Formula; Space group; Functional; Result
AgScSe2O8; R-3; r2SCAN meta-GGA; effective hole mass parallel to the ab plane 2.8 m_0
ZnMoF6; C2/m; r²SCAN+U+rVV10; "effective mass of holes in the [10−1] direction 4.2 m_0; effective mass of holes in the [101] direction 9.4 m_0"
C18H28N2O2; P-1; r²SCAN+rVV10; hole effective mass along the a axis 3.2 m_0
Gd2LiCsS4; Cmcm; r²SCAN+rVV10; "effective mass of holes in the c direction 0.93 m_0; hole effective mass along the a axis 2.0 m_0; hole effective mass along [010] 4.0 m_0"
Fe2MnF6; P42/mnm; r²SCAN+U; "effective hole mass parallel to the ab plane 13 m_0; effective mass of holes in the c direction 49 m_0"
BaLi2SiSe4; I-42m; r²SCAN+rVV10; "effective hole mass parallel to the ab plane 0.70 m_0; effective mass of holes in the c direction 1.1 m_0"
Hf3N4; Pnma; r2SCAN meta-GGA; "hole effective mass along the a axis 0.46 m_0; hole effective mass along [010] 0.77 m_0; effective mass of holes in the c direction 1.5 m_0"
SnCrSbO6; P42nm; r²SCAN+U; "effective hole mass parallel to the ab plane 12 m_0; effective mass of holes in the c direction 36 m_0"
K2Tl2CrCl6; C2/m; r²SCAN+U+rVV10; hole effective mass mh* at 17° from the (001) normal 16 m_0
PaIO6; R-3; r2SCAN meta-GGA; "effective hole mass parallel to the ab plane 3.4 m_0; effective mass of holes in the c direction 2.3 m_0"
Rb2Ge3P3; C2/m; r²SCAN+rVV10; "effective mass of holes at 2° to the a-axis 0.78 m_0; hole effective mass along [010] 2.4 m_0; hole effective mass mh* at 2° from the (001) normal 6.2 m_0"
AcP5; P21/m; r2SCAN meta-GGA; "effective mass of holes at 10° to the a-axis 0.45 m_0; hole effective mass along [010] 0.57 m_0; hole effective mass mh* at 10° from the (001) normal 4.8 m_0"
Mn2LiRb3Br8; P-3m1; r²SCAN+U+rVV10; "effective hole mass parallel to the ab plane 1.3 m_0; effective mass of holes in the c direction 12 m_0"
K2HF; R-3m; r2SCAN meta-GGA; effective hole mass parallel to the ab plane 3.2 m_0
K4OsO5; C2; r2SCAN meta-GGA; hole effective mass along [010] 48 m_0
C2O2Cl2; Pbca; r²SCAN+rVV10; "effective mass of holes in the c direction 7.3 m_0; hole effective mass along [010] 8.2 m_0; hole effective mass along the a axis 21 m_0"